PBE0-D3(BJ)/SMD//B3LYP-D4 with 12 explicit outer waters run on [Fe(H2O)6]³⁺ + NCS⁻ ⇌ [Fe(NCS)(H2O)5]²⁺ + H2O in water, ligand, in any protonation state: thiocyanate (remark: the same calculation in ωB97M-V/SMD missed its lab check; the method's mean absolute error on like measurements is 2.2 log units) finished: log10 of the stability constant at 25 °C = 2.8
ωB97M-V/SMD//B3LYP-D4 with 12 explicit outer waters run on the aqueous equilibrium [Ru(H2O)6]²⁺ + NH2OH ⇌ [Ru(NH2OH)(H2O)5]²⁺ + H2O, ligand, in any protonation state: hydroxylamine (remark: this method missed its lab check; the method's mean absolute error on like measurements is 1.8 log units; a structure keeps a stray imaginary mode) finished: log10 of the stability constant at 25 °C = 9.4, standard Gibbs energy of reaction (ΔrG°) at 25 °C = -53.8 kJ mol⁻¹
PBE0-D3(BJ)/SMD//B3LYP-D4 with no outer waters run on displacement of 2 H2O from [Cd(H2O)7]²⁺(aq) by NO3⁻(aq) to form [Cd(NO3)(H2O)5]⁺(aq), ligand, in any protonation state: nitrate (remark: the same calculation in ωB97M-V/SMD missed its lab check; the method's mean absolute error on like measurements is 8.8 log units) finished: log10 of the stability constant at 25 °C = 3.5
ωB97M-V/C-PCM//B3LYP-D4 with no outer waters run on aqueous equilibrium [In(H2O)6]³⁺ + C6H4N3⁻ ⇌ [In(C6H4N3)(H2O)6]²⁺, ligand, in any protonation state: benzotriazole (remark: the same calculation in ωB97M-V/SMD missed its lab check) finished: log10 of the stability constant at 25 °C = 17.0
LC-ωPBE-D3(BJ)/SMD//B3LYP-D4 with no outer waters run on solution-phase equilibrium C2H6O7P2²⁻ + [Zn(H2O)6]²⁺ ⇌ [Zn(C2H6O7P2)(H2O)4]⁰ + 2 H2O (solvent: water), ligand, in any protonation state: 1-hydroxyethane-1,1-diphosphonate (remark: the same calculation in ωB97M-V/SMD missed its lab check; the method's mean absolute error on like measurements is 8.8 log units) finished: log10 of the stability constant at 25 °C = 12.9
PBE0-D3(BJ)/SMD//B3LYP-D4 with 12 explicit outer waters run on the aqueous equilibrium [InCl3(H2O)3] + Cl⁻ ⇌ [InCl4(H2O)2]⁻ + H2O (remark: the same calculation in ωB97M-V/SMD missed its lab check; the method's mean absolute error on like measurements is 2.2 log units) finished: log10 of the stability constant at 25 °C = 1.2
PBE0-D3(BJ)/SMD//B3LYP-D4 with no outer waters run on aqueous complex-formation reaction Cu(H2O)4⁺ + C2H2N3⁻ = Cu(C2H3N3)(OH)⁰ + 3 H2O, ligand, in any protonation state: 1,2,4-triazole (remark: the same calculation in ωB97M-V/SMD missed its lab check; the method's mean absolute error on like measurements is 8.8 log units) finished: log10 of the stability constant at 25 °C = 14.7
ωB97M-V/SMD//B3LYP-D4 with 12 explicit outer waters run on Cl⁻ coordination to aqueous [TiCl5(H2O)]⁻ that releases H2O and forms [TiCl6]²⁻ (remark: this method missed its lab check; the method's mean absolute error on like measurements is 1.8 log units) finished: log10 of the stability constant at 25 °C = -4.9, standard Gibbs energy of reaction (ΔrG°) at 25 °C = 27.9 kJ mol⁻¹
PBE0-D3(BJ)/SMD//B3LYP-D4 with no outer waters run on aqueous-phase ligand substitution step [Fe(H2O)6]²⁺ + C2H3N3 ⇄ [Fe(C2H3N3)(H2O)5]²⁺ + H2O, ligand, in any protonation state: 1,2,4-triazole (remark: the same calculation in ωB97M-V/SMD missed its lab check; the method's mean absolute error on like measurements is 8.8 log units) finished: log10 of the stability constant at 25 °C = 2.1
ωB97M-V/SMD//B3LYP-D4 with 12 explicit outer waters run on aqueous complexation reaction [V(H2O)6]3+ + NH3 = [V(NH3)(H2O)5]3+ + H2O (remark: this method missed its lab check; the method's mean absolute error on like measurements is 1.8 log units) finished: log10 of the stability constant at 25 °C = 2.1, standard Gibbs energy of reaction (ΔrG°) at 25 °C = -12.1 kJ mol⁻¹
r2SCAN-D4/SMD//B3LYP-D4 with no outer waters run on complexation equilibrium [Co(C2O4)(H2O)4](aq) + C2O4²⁻(aq) ⇌ [Co(C2O4)2(H2O)2]²⁻(aq) + 2 H2O, ligand, in any protonation state: oxalate (remark: the same calculation in ωB97M-V/SMD missed its lab check; the method's mean absolute error on like measurements is 8.8 log units) finished: log10 of the stability constant at 25 °C = 10.0
DLPNO-CCSD(T)/CBS//B3LYP-D4 plus ωB97M-V/SMD solvation with no outer waters run on aqueous complex-formation reaction Cu(H2O)4⁺ + HS⁻ = Cu(HS)(H2O)⁰ + 3 H2O, ligand, in any protonation state: sulfide (remark: the same calculation in ωB97M-V/SMD missed its lab check; the method's mean absolute error on like measurements is 9.5 log units) finished: log10 of the stability constant at 25 °C = 24.2